TiSnNbS₆ (P3m1), under uniaxial strain of -2% in the [112̄0] direction by DFT (LDA) → electronic density of states near the Fermi level (within about 0.2 eV) 0.294 states/eV per atom
HfMo₂WN₂ (P4mm) by PW91 → electronic density of states near the Fermi level (within about 0.2 eV) 0.392 states/eV per atom